Computed values

RPBE//rev-vdW-DF2 gives Ni(dmap)2 adsorbed on Al/Ni-terminated NiAl(110) precovered with 4.9 C2H5 per nm² (1.64 nm² cell, dmap: 1-dimethylamino-2-propoxide) (remark: the same calculation in rev-vdW-DF2 missed its lab check on clean surfaces) an adsorption energy (negative values indicate binding) of 0.31 eV. ωB97M-V//r2SCAN+rVV10 predicts that Cl<sub>2</sub> on the (111) face of fluorinated bixbyite Y<sub>2</sub>O<sub>3</sub> with 3.1 bridging F/nm² (not dissociated, surface concentration 0.52E14 cm-2) (remark: not checked against measurements; partly dissociated, with a bond stretched by over 18%; at best metastable, as a reacted form is lower in r2SCAN+rVV10) has an E<sub>ads</sub> (negative for stable adsorption) of -0.38 eV. rev-vdW-DF2//r2SCAN+rVV10 gives CHF3 adsorbed on chlorinated monoclinic HfO2(-111), with 2.3 terminal Cl and 6.9 bridging Cl per nm² (coverage 0.76 per nm², intact) (remark: not checked against measurements) an E<sub>ads</sub> (negative for stable adsorption) of -0.21 eV. r2SCAN+rVV10//rev-vdW-DF2 gives SiH3N(CH3)2 adsorbed on Si-terminated Mo3Si(110) precovered with 3.7 PF3 per nm² (1.35 nm² cell) (remark: the same calculation in rev-vdW-DF2 missed its lab check on clean surfaces; the layer rearranges into a higher form than its reference, and a lower one may exist) an adsorption energy (negative values indicate binding) of -1.64 eV and a coverage-induced change in adsorption energy from the clean surface (positive if weaker) of 0.82 eV. vdW-DF2 gives Hf(MeCp)2Me(OMe) adsorbed on bare Ru(0001) (not dissociated, surface concentration 0.63E14 cm-2) (remark: the same calculation in r2SCAN+rVV10 missed its lab check; partly dissociated, with a bond stretched by over 18%; at best metastable, as a reacted form is lower in r2SCAN+rVV10) an E<sub>ads</sub> (negative for stable adsorption) of -0.50 eV. RPBE//rev-vdW-DF2 predicts that RuF5 adsorbed on the Ru/Si-terminated (110) facet of RuSi with CsCl-type structure at an I precoverage of 4.1 per nm² (slab area 0.97 × 10⁻¹⁴ cm² per cell) (remark: the same calculation in rev-vdW-DF2 missed its lab check on clean surfaces; the surface itself rearranges; an adsorbed state may be short-lived; it may split as it lands) has an adsorption energy (negative values indicate binding) of -1.08 eV and a coverage-induced change in adsorption energy from the clean surface (positive if weaker) of 2.09 eV. optB88-vdW//rev-vdW-DF2 gives TiI4 on H-precovered (8.8 nm⁻²) Al-terminated γ-TiAl(110) (slab area 1.37 × 10⁻¹⁴ cm² per cell) (remark: the same calculation in rev-vdW-DF2 missed its lab check on clean surfaces) an adsorption energy (negative values indicate binding) of -2.79 eV. ωB97M-V//r2SCAN+rVV10 predicts that iPrOH adsorbed on hydroxylated bixbyite In2O3(111), with 3.4 bridging OH per nm² (coverage 0.56 per nm², intact) (remark: not checked against measurements) has an E<sub>ads</sub> (negative for stable adsorption) of -1.28 eV. optB88-vdW//rev-vdW-DF2 predicts that SiCl4 adsorbed on Si-terminated CoSi2(111) precovered with 3.4 (Cp) per nm² (1.49 nm² cell) (remark: the same calculation in rev-vdW-DF2 missed its lab check on clean surfaces; the search may have missed a lower arrangement of the layer) has an adsorption energy (negative values indicate binding) of -0.58 eV. RPBE//rev-vdW-DF2 predicts that AlI3 adsorbed on Al-terminated θ-CuAl2(001) precovered with 8.2 Cl per nm² (1.46 nm² cell) (remark: the same calculation in rev-vdW-DF2 missed its lab check on clean surfaces; the surface itself rearranges; the layer rearranges into a higher form than its reference, and a lower one may exist) has an adsorption energy (negative values indicate binding) of 0.36 eV. r2SCAN+rVV10 gives InMe3 adsorbed on amorphous Ta2O5 with 4.7 OH per nm² (not dissociated, surface concentration 0.79E14 cm-2) (remark: not checked against measurements; partly dissociated, with a bond stretched by over 18%; distant slab atoms move, so it may depend on the cell's size; one small patch, and a learned potential made the glass; the surface is metastable, as it has a lower form) an E<sub>ads</sub> (negative for stable adsorption) of -1.32 eV. optB88-vdW//rev-vdW-DF2 predicts that HBr adsorbed on Mo(321) already carrying 7.2 Br adatoms per square nanometre (simulation cell of 1.11 nm² in the surface plane) (remark: the same calculation in rev-vdW-DF2 missed its lab check on clean surfaces) has an adsorption energy (negative values indicate binding) of -0.31 eV and a coverage-induced change in adsorption energy from the clean surface (positive if weaker) of 0.29 eV. optB88-vdW//rev-vdW-DF2 gives the cyclo[C(CH<sub>2</sub>CH<sub>3</sub>)CH<sub>2</sub>CH<sub>2</sub>CH<sub>2</sub>CH] surface species on iridium (100) (remark: the same calculation in rev-vdW-DF2 missed its lab check) an adsorption energy (negative values indicate binding) of -1.79 eV and an energy of formation from CH<sub>4</sub>(g) and H<sub>2</sub>(g) of 4.09 eV. RPBE-D3//r2SCAN+rVV10 gives RuCp2 adsorbed on diamond(111), with one H on each top C atom (coverage 1.14 per nm², intact) (remark: not checked against measurements) an E<sub>ads</sub> (negative for stable adsorption) of -0.46 eV. r2SCAN+rVV10 predicts that CF<sub>2</sub> on NH<sub>2</sub>/H-terminated AlN(10-10), one NH<sub>2</sub> per top Al and one H per top N (not dissociated, surface concentration 1.08E14 cm-2) (remark: not checked against measurements; at best metastable, as a reacted form is lower in r2SCAN+rVV10) has an E<sub>ads</sub> (negative for stable adsorption) of -1.20 eV. HSE06-D3//r2SCAN+rVV10 gives CF adsorbed on Si(100)-(2×1), with one OH and one H on each dimer, and every OH on the same side of the row (coverage 0.85 per nm², intact) (remark: not checked against measurements; the surface is metastable, as it has a lower form; at best metastable, as a reacted form is lower in r2SCAN+rVV10) an E<sub>ads</sub> (negative for stable adsorption) of -0.71 eV.